Calculated properties

- Sc4Au3In (space group R-3m, no. 166), under 3 GPa pressure: PBEsol lowest Γ-point phonon frequency excluding acoustic modes (imaginary reported as negative) 28.80 cm^-1
- CaSnSe2 (space group P4/mmm, no. 123): r2SCAN cell parameter a 4.232 Å, cell parameter along the c axis 5.979 Å, crystal density 4.911 g/cc, mean nearest-neighbour distance 2.990 Å